First-principles data

According to HSE06 on r2SCAN+rVV10 geometries, a freestanding (011)-oriented HfO2 thin film 4 cation layers thick, cut from the ferroelectric orthorhombic Pca2_1 phase (polar axis ∥ c, H2O adsorbed on both sides (3 per side per 37 Å² cell), the positive side losing 1 H⁺ per cell to the negative side) (remark: not checked against measurements; some molecules are loosely bound and turn easily; sensitive to the arrangement of H; the k-mesh can miss a band edge) has an ionization energy I at the face with positive polarization charge of 7.33 eV, an E_vac − E_VBM at the negative polar surface of 7.41 eV, an EA of the positively polarized surface of 1.16 eV, a P− surface electron affinity of 1.25 eV and a theoretical electronic band gap (counting any surface states) of 6.2 eV.
According to one-shot HSE06 on r2SCAN+rVV10 orbitals and geometries, a free-standing (101) film of 7 cation layers cut from polar orthorhombic (Pca21) ZrO2 (polar axis c, bare) (remark: this method missed its lab check; it may have no barrier to the lower form; only metastable; the k-mesh can miss a band edge) has a depth of the bulk valence band maximum below the vacuum level of the positive polar face of 6.81 eV and an ionisation energy from the bulk band edge (polarisation's negative face) of 8.24 eV.
At the HSE06 on r2SCAN+rVV10 geometries level, a freestanding (110)-oriented Hf0.5Zr0.5O2 thin film 7 cation layers thick, cut from the ferroelectric orthorhombic Pca2_1 phase ([001] polar axis, Hf and Zr on alternating atomic planes, pristine surfaces) (remark: not checked against measurements; the k-mesh can miss a band edge) shows an IP (surface with the higher vacuum level) of 6.23 eV, an ionisation potential referenced to the lower of the two faces' vacuum levels of 6.08 eV, a higher-vacuum-level-side electron affinity of 1.56 eV, a χ (surface with lower E_vac) of 1.42 eV and a theoretical electronic band gap (counting any surface states) of 4.7 eV.